First-principles data

When ZrNb5C5 (C2/m) is calculated with DFT (r2SCAN), the Zr-4d N(EF) per eV per Zr atom is 0.19, the Nb-4d N(EF) per eV per Nb atom is 0.54 and the C-2p N(EF) per eV per C atom is 0.12.

We ran DFT (r2SCAN) on TaFe4Co (F-43m) and found that its Ta-5d N(EF) per eV per Ta atom is 0.81, its Fe-3d N(EF) per eV per Fe atom is 0.84 and its Co-3d N(EF) per eV per Co atom is 2.08.

We ran DFT (r2SCAN) on Fe2AlGe (P4/mmm) and found that its Fe-3d N(EF) per eV per Fe atom is 1.18, its Al-3p N(EF) per eV per Al atom is 0.098, its Ge-4s N(EF) per eV per Ge atom is 0.018 and its Ge-4p N(EF) per eV per Ge atom is 0.23.

When Cu2Au3Ge (P4/mmm) is calculated with DFT (r2SCAN), the Cu-3d N(EF) per eV per Cu atom is 0.097, the Au-5d N(EF) per eV per Au atom is 0.084, the Ge-4s N(EF) per eV per Ge atom is 0.058 and the Ge-4p N(EF) per eV per Ge atom is 0.37.